DFT results

- In-Ga-Zn oxide (amorphous, 1:3:6 metal atomic ratio), O atom (neighbours Ga at 1.90 Å (which has 3 O), Zn at 1.97 Å (4 O), Zn at 2.09 Å (5 O), Zn at 2.20 Å (4 O); 2.43 Å from the defect) at an O vacancy with one H 2.3 Å away (charge 0; as H on metal; the missing O was bonded to 1 Ga and 2 Zn; the metals nearest to the vacant site are Ga at 1.7 Å, Zn at 1.8 Å, Zn at 2.2 Å, Zn at 2.6 Å and Ga at 3.2 Å): LAK on r2SCAN geometries (remark: a learned potential made the glass; this form is never the stable one in HSE06) s-like net spin within the atom's PAW radius 0.001 electrons, p-electron spin moment of the atom within its PAW sphere 0.035 electrons
- amorphous oxide of In and Ga in the atomic ratio 1:2, In atom (neighbours O at 2.03, 2.06, 2.16, 2.22 and 2.25 Å; nearest metal Ga at 3.04 Å; 7.1 Å from the defect) at an O vacancy holding one H (charge 0; as H on metal; the missing O was bonded to 2 In and 2 Ga; nearest metals Ga at 1.7 Å, Ga at 2.3 Å, In at 2.4 Å, In at 2.6 Å and Ga at 3.6 Å): LAK on r2SCAN geometries (remark: a learned potential made the glass; it may ionize in a larger cell; this form is never the stable one in HSE06) s-like net spin within the atom's PAW radius 0.004 electrons, p-electron spin moment of the atom within its PAW sphere 0.002 electrons, local d spin magnetization in the PAW sphere 0.002 electrons
- In-Ga-Zn oxide (amorphous, 3:1:1 metal atomic ratio), O atom (neighbours Ga at 1.87 Å (which has 4 O), In at 2.13 Å (5 O), In at 2.20 Å (4 O); 3.24 Å from the defect) at an O vacancy holding one H (charge 0; as H on metal; the missing O was bonded to 2 In and 1 Zn; nearest metals In at 1.9 Å, Zn at 2.0 Å, In at 2.5 Å, Ga at 3.3 Å and In at 3.5 Å): r²SCAN (remark: a learned potential made the glass; it may ionize in a larger cell; this form is never the stable one in HSE06) s-like net spin within the atom's PAW radius 0.004 electrons, p-electron spin moment of the atom within its PAW sphere 0.043 electrons
- non-crystalline Ga₂O₃, H atom (neighbours Ga at 1.58 Å (which has 3 O), Ga at 1.73 Å (5 O); nearest O at 2.46 and 2.48 Å) at an O vacancy with one H 3.4 Å away (charge 0; as H on metal; the missing O was bonded to 3 Ga; the metals nearest to the vacant site are Ga at 2.2 Å, Ga at 2.4 Å, Ga at 2.6 Å, Ga at 3.1 Å and Ga at 3.3 Å): r²SCAN (remark: a learned potential made the glass; this form is never the stable one in HSE06) s-like net spin within the atom's PAW radius 0.003 electrons
- amorphous Ga-Zn oxide (Ga:Zn = 2:1), Ga atom (neighbours O at 1.85, 1.86, 1.88 and 1.88 Å; nearest metal Ga at 3.13 Å; 4.32 Å from the defect) at an O vacancy holding one H (charge 0; as H on metal; the missing O was bonded to 2 Ga and 2 Zn; nearest metals Zn at 1.9 Å, Ga at 2.0 Å, Zn at 2.4 Å, Ga at 2.4 Å and Zn at 3.4 Å): LAK on r2SCAN geometries (remark: a learned potential made the glass; it may ionize in a larger cell; this form is never the stable one in HSE06) s-like net spin within the atom's PAW radius 0.007 electrons, p-electron spin moment of the atom within its PAW sphere 0.003 electrons, local d spin magnetization in the PAW sphere 0.001 electrons
- amorphous oxide of Ga and Zn in the atomic ratio 1:5, Zn atom (neighbours O at 1.98, 1.99, 2.03 and 2.04 Å; nearest metal Zn at 2.84 Å; 3.05 Å from the defect) at an O vacancy with one H 3.4 Å away (charge 0; as H on metal; the missing O was bonded to 1 Ga and 3 Zn; the metals nearest to the vacant site are Ga at 1.6 Å, Zn at 1.9 Å, Zn at 2.4 Å, Zn at 2.5 Å and Zn at 3.3 Å): LAK on r2SCAN geometries (remark: a learned potential made the glass; the structure isn't a minimum in HSE06; this form is never the stable one in HSE06) s-like net spin within the atom's PAW radius 0.002 electrons, p-electron spin moment of the atom within its PAW sphere 0.002 electrons, local d spin magnetization in the PAW sphere 0.002 electrons
- non-crystalline InGaZnO₄, In atom (neighbours O at 2.08, 2.11, 2.12, 2.18 and 2.21 Å; nearest metal Ga at 3.05 Å; 4.46 Å from the defect) at an O vacancy holding one H (charge 0; as H on metal; the missing O was bonded to 1 In, 1 Ga and 1 Zn; nearest metals Ga at 1.9 Å, Zn at 1.9 Å, In at 2.5 Å, Ga at 2.6 Å and In at 2.9 Å): r²SCAN (remark: a learned potential made the glass; it may ionize in a larger cell; this form is never the stable one in HSE06) s-like net spin within the atom's PAW radius 0.004 electrons, p-electron spin moment of the atom within its PAW sphere 0.002 electrons, local d spin magnetization in the PAW sphere 0.001 electrons
- In-Ga-Zn oxide (amorphous, 3:1:2 metal atomic ratio), H atom (neighbours In at 1.93 Å (which has 5 O), In at 2.05 Å (4 O); nearest O at 2.56 and 2.58 Å) at an O vacancy with one H 2.2 Å away (charge 0; as H on metal; the missing O was bonded to 2 In and 1 Ga; the metals nearest to the vacant site are Ga at 1.7 Å, In at 2.0 Å, In at 2.4 Å, Ga at 3.4 Å and Zn at 3.5 Å): HSE06 on r2SCAN geometries (remark: a learned potential made the glass; this form is never the stable one in HSE06) s-like net spin within the atom's PAW radius 0.028 electrons
- amorphous oxide of Ga and Zn in the atomic ratio 5:1, H atom (neighbours Ga at 1.61 Å (which has 3 O); nearest O at 2.54 and 2.57 Å; H at 1.82 Å) at an O vacancy holding two H (charge +1; as two H on metals; the missing O was bonded to 2 Ga and 1 Zn; nearest metals Ga at 1.8 Å, Ga at 2.2 Å, Zn at 2.3 Å, Ga at 2.9 Å and Ga at 3.2 Å): r²SCAN (remark: a learned potential made the glass; the structure isn't a minimum in HSE06; this form is never the stable one in HSE06) s-like net spin within the atom's PAW radius 0.087 electrons
- amorphous In-Ga-Zn oxide (In:Ga:Zn = 4:1:1), O atom (neighbours Zn at 1.95 Å (which has 4 O), Zn at 1.99 Å (5 O), Zn at 2.13 Å (4 O), In at 2.14 Å (3 O); 3.32 Å from the defect) at an O vacancy with one H 4.2 Å away (charge 0; as H on metal; the missing O was bonded to 1 In and 2 Ga; the metals nearest to the vacant site are In at 1.9 Å, Zn at 2.0 Å, In at 2.4 Å, In at 2.5 Å and Ga at 3.4 Å): r²SCAN (remark: a learned potential made the glass; the structure isn't a minimum in HSE06; this form is never the stable one in HSE06) s-like net spin within the atom's PAW radius 0.004 electrons, p-electron spin moment of the atom within its PAW sphere 0.057 electrons
- In-Ga-Zn oxide (amorphous, 1:1:2 metal atomic ratio), O atom (neighbours Zn at 1.98 Å (which has 4 O), Zn at 2.01 Å (2 O), In at 2.19 Å (6 O), In at 2.26 Å (5 O); 2.77 Å from the defect) at an O vacancy with one H 2.1 Å away (charge 0; as H on metal; the missing O was bonded to 1 In, 1 Ga and 2 Zn; the metals nearest to the vacant site are Zn at 1.6 Å, Zn at 1.9 Å, In at 2.2 Å, Ga at 3.0 Å and Ga at 3.5 Å): LAK on r2SCAN geometries (remark: a learned potential made the glass; it may ionize in a larger cell; this form is never the stable one in HSE06) s-like net spin within the atom's PAW radius 0.003 electrons, p-electron spin moment of the atom within its PAW sphere 0.036 electrons
- amorphous Ga-Zn oxide (Ga:Zn = 1:2), Zn atom (neighbours O at 1.98, 2.09 and 2.10 Å; H at 1.75 Å; nearest metal Ga at 2.74 Å; 1.68 Å from the defect) at an O vacancy holding one H (charge 0; as H on metal; the missing O was bonded to 2 Ga and 1 Zn; nearest metals Zn at 1.7 Å, Ga at 2.1 Å, Ga at 2.1 Å, Ga at 3.4 Å and Zn at 3.4 Å): HSE06 on r2SCAN geometries (remark: a learned potential made the glass; it may ionize in a larger cell; this form is never the stable one in HSE06) s-like net spin within the atom's PAW radius 0.011 electrons, p-electron spin moment of the atom within its PAW sphere 0.015 electrons, local d spin magnetization in the PAW sphere 0.013 electrons
- amorphous oxide of In and Ga in the atomic ratio 1:5, O atom (neighbours Ga at 1.82 Å (which has 3 O), Ga at 1.88 Å (4 O), Ga at 2.00 Å (5 O); 1.69 Å from the defect) at an O vacancy holding one H (charge 0; as H on metal; the missing O was bonded to 3 Ga; nearest metals Ga at 1.9 Å, Ga at 1.9 Å, Ga at 2.5 Å, Ga at 3.3 Å and Ga at 3.5 Å): r²SCAN (remark: a learned potential made the glass; this form is never the stable one in HSE06) s-like net spin within the atom's PAW radius 0.008 electrons, p-electron spin moment of the atom within its PAW sphere 0.079 electrons
- amorphous oxide of In and Zn in the atomic ratio 5:1, In atom (neighbours O at 2.06, 2.09, 2.13, 2.15 and 2.42 Å; nearest metal In at 3.15 Å; 2.48 Å from the defect) at an O vacancy with one H 3.6 Å away (charge 0; as H on metal; the missing O was bonded to 4 In; the metals nearest to the vacant site are In at 2.0 Å, In at 2.2 Å, In at 2.4 Å, In at 2.5 Å and In at 3.5 Å): r²SCAN (remark: a learned potential made the glass; it may ionize in a larger cell; this form is never the stable one in HSE06) s-like net spin within the atom's PAW radius 0.006 electrons, p-electron spin moment of the atom within its PAW sphere -0.001 electrons, local d spin magnetization in the PAW sphere 0.001 electrons
- amorphous oxide of In and Ga in the atomic ratio 1:1, In atom (neighbours O at 2.01, 2.08, 2.24 and 2.30 Å; nearest metal Ga at 2.82 Å; 2.66 Å from the defect) with the most spin in its sphere at an O vacancy holding one H (charge 0; as H on metal; the missing O was bonded to 1 In and 2 Ga; nearest metals Ga at 2.0 Å, Ga at 2.3 Å, In at 2.4 Å, In at 2.7 Å and In at 3.5 Å): HSE06 on r2SCAN geometries (remark: a learned potential made the glass; this form is never the stable one in HSE06) s-like net spin within the atom's PAW radius 0.106 electrons, p-electron spin moment of the atom within its PAW sphere 0.078 electrons, local d spin magnetization in the PAW sphere 0.014 electrons
- In-Ga-Zn oxide (amorphous, 4:2:3 metal atomic ratio), O atom (neighbours In at 2.07 Å (which has 5 O), In at 2.11 Å (6 O), In at 2.11 Å (4 O); 3.25 Å from the defect) at an O vacancy holding one H (charge 0; as H on metal; the missing O was bonded to 3 In; nearest metals In at 2.0 Å, In at 2.0 Å, In at 2.3 Å, Zn at 2.8 Å and Zn at 3.0 Å): HSE06 on r2SCAN geometries (remark: a learned potential made the glass; it may ionize in a larger cell; this form is never the stable one in HSE06) s-like net spin within the atom's PAW radius 0.007 electrons, p-electron spin moment of the atom within its PAW sphere 0.040 electrons